| Compound | System | Method | Remark | Segregation energy from a substitutional site in bulk RhAl (negative if bound) (most stable site) [eV] |
|---|---|---|---|---|
| Al→Rh substitution (Al in place of Rh) at the Σ3 (111)[1-10] symmetric tilt GB in CsCl-structure RhAl | interface area per antisite atom A = 0.61 nm² | r²SCAN | not checked against measurements; the antisite atom relaxes over 1 Å off that site | -1.80 |